Ir₂PdSi₃ (P4mm) by LDA → formation energy from the elements -0.55 eV/atom
CaFeO2 (P4/mmm) by PBE → formation energy from the elements -2.00 eV/atom
RhRu (R-3m) by SCAN → formation energy from the elements 0.06 eV/atom
IrRu3Si4 (Pm) by PBE → formation energy from the elements -0.61 eV/atom
Ni₄MgLi₃O₈ (R-3m) by PBE+U → formation energy from the elements -1.67 eV/atom
WSnSe₄ (P2/m) by r2SCAN+rVV10 (remark: doubtful: it includes the strain energy of another functional's geometry) → formation energy from the elements -0.33 eV/atom
Ti₄SSe₆Te (Pm) by PBE+D3(BJ) → formation energy from the elements -0.97 eV/atom
Ru2IrNiSi8 (R3m) by PBE → formation energy from the elements -0.35 eV/atom
Ge₂Ga₂S₅ (P-3m1) by rev-vdW-DF2 → formation energy from the elements -0.51 eV/atom
TaTiC₂ (Pmm2) by PET-OMAD-S (machine-learned potential) → formation energy from the elements -0.22 eV/atom
Hf₂N₂S (P6₃/mmc) by PBEsol (remark: doubtful) → formation energy from the elements -1.85 eV/atom
Mo₂SnTaSe₈ (P-6m2) by rVV10 (remark: doubtful: it includes the strain energy of another functional's geometry) → formation energy from the elements -0.41 eV/atom
Co₈MoTa₂Ti (P3m1) by PBEsol → formation energy from the elements -0.22 eV/atom
NbWO4 (I-4m2) by r2SCAN → formation energy from the elements -2.32 eV/atom
Ge2Sb2SeTe4 (Cm) by MACE-MPA-0 (machine-learned potential) → formation energy from the elements -0.11 eV/atom
SnCSi₆ (R3m) by LDA → formation energy from the elements 0.28 eV/atom
SnK₂GeCl₆ (Pm) by AM05 → formation energy from the elements -1.52 eV/atom
ordered Si₀.₅Sn₀.₅ (Cm) by LAK (remark: doubtful: it includes the strain energy of another functional's geometry) → formation energy from the elements 0.23 eV/atom
HfAlN₂F (P-6m2) by PBE → formation energy from the elements -1.57 eV/atom
K₃P (P6₃/mmc) by PW91 → formation energy from the elements -0.35 eV/atom
Ga₃In₃PAs₅ (Pmm2) by r2SCAN → formation energy from the elements -0.40 eV/atom
Al₃GaB₄N₈ (Pmm2) by r2SCAN+D3(BJ) (remark: doubtful: it includes the strain energy of another functional's geometry) → formation energy from the elements -0.69 eV/atom
Ge₂SnTiO₆ (P4mm) by PBE (remark: doubtful: it includes the strain energy of another functional's geometry) → formation energy from the elements -1.65 eV/atom
ordered InSe₀.₇₅S₀.₂₅ (P3m1) by r2SCAN+D3(BJ) → formation energy from the elements -0.68 eV/atom
SnAl₂SrO₆ (R32) by PBEsol → formation energy from the elements -2.51 eV/atom
Zr2CN (P3m1) by MACE-MPA-0 (machine-learned potential) → formation energy from the elements -1.35 eV/atom
GaB₃N₃P (Cm) by BLYP (remark: doubtful: it includes the strain energy of another functional's geometry) → formation energy from the elements -0.47 eV/atom
ReMoS₄ (P-6m2) by PBE (remark: doubtful: it includes the strain energy of another functional's geometry) → formation energy from the elements -0.61 eV/atom
AgCuF2 (P4/mmm) by r2SCAN+D3(BJ) (remark: doubtful: it includes the strain energy of another functional's geometry) → formation energy from the elements -0.96 eV/atom
CaCu5 (P6/mmm) by SevenNet-0 (machine-learned potential) → formation energy from the elements -0.13 eV/atom
ordered Hf₀.₅Zr₀.₅N (C2/m) by PBEsol → formation energy from the elements -1.98 eV/atom
B₂NAs (P-6m2) by PET-OMAD-S (machine-learned potential) (remark: doubtful: it includes the strain energy of another functional's geometry) → formation energy from the elements 0.70 eV/atom